First-principles data

The Sr$_\text{Zr}$–Ti$_\text{Zr}$ complex in monoclinic ZrO$_{2}$ (charge-state-specific ground-state geometry) was studied in HSE06 (remark: the pair may not be bound; the supercell may bias an open shell's anisotropy; not checked against measurements), where its lowest principal value of the elastic dipole (positive if it expands the crystal) (charge -3, Fermi level at the valence band top) equals 8.7 eV, its middle principal value of the elastic dipole (positive if it expands the crystal) (charge -3, Fermi level at the valence band top) equals 12.4 eV and its highest principal value of the elastic dipole (positive if it expands the crystal) (charge -3, Fermi level at the valence band top) equals 29.8 eV. La on Zr's site next to Ti on Hf's site in HfZrO4 in Pc (an ordered alloy, in its lowest form at each charge) was studied in DD-r2SCAN (remark: the pair may not be bound; the supercell may bias an open shell's anisotropy; not checked against measurements), where its lowest principal value of the elastic dipole (positive if it expands the crystal) (charge -3, Fermi level at the valence band top) equals 15.6 eV, its middle principal value of the elastic dipole (positive if it expands the crystal) (charge -3, Fermi level at the valence band top) equals 26.6 eV and its highest principal value of the elastic dipole (positive if it expands the crystal) (charge -3, Fermi level at the valence band top) equals 34.0 eV.